Computed values

first transition structure for hydrolytic scission of the In-As bond of In(OH)₂(H₂O)-AsH₂, a molecular model of InAs, in water, 1 further explicit water, in pure water, hydrolysis; at this point: 3 H transfers
functional: B3LYP-D4/C-PCM
In-As bond distance (bond to the leaving group): 2.605 angstrom
imaginary frequency magnitude: 1070 1/cm

thermal TiSi ALD on Si-terminated TiSi(210) (b < c < a) using a TiI₄/SiH₂Cl₂ pulse sequence, doses: 10 Pa for 2 s then 100 Pa for 10 s, with 5 s purges
functional: a mean-field microkinetic model on optB88-vdW//rev-vdW-DF2 (worse than guessing on published processes)
remark: this model missed its lab check; some by-products' volatility is assumed; no growth of TiSi; that may be false, as this functional puts deposition too far uphill
net Si deposition per ALD cycle at 100 °C: 0.00 atoms/nm²
net Ti deposition per ALD cycle at 100 °C: 0.00 atoms/nm²
net Si deposition per ALD cycle at 200 °C: 0.00 atoms/nm²
net Ti deposition per ALD cycle at 200 °C: 0.00 atoms/nm²
net Si deposition per ALD cycle at 300 °C: 0.00 atoms/nm²
net Ti deposition per ALD cycle at 300 °C: 0.00 atoms/nm²

clean GaSb(110), etch step (*Br)(*SbH)GaBr2 → the surface without it + GaBr3(g) (GaBr3 leaving; once the site has reacted with 3 HBr), 1.58 nm² cell
functional: r2SCAN+rVV10
remark: not checked against measurements; no saddle was found
reaction barrier: 1.47 eV

SnS-type Si₂SeTe monolayer, SiSe side up and SiTe side down, relaxed from a polar start
functional: GGA-PBEsol
remark: not checked against measurements; another form is lower than the polar one
lattice constant along the armchair (AC) axis: 4.107 angstrom
length of the zigzag lattice vector: 3.939 angstrom
thickness d (outermost atomic plane to outermost atomic plane): 2.73 angstrom
polar displacement of the metal atoms along the armchair direction: 0.285 angstrom
voltage of the top-side vacuum with respect to the bottom-side vacuum: -0.170 V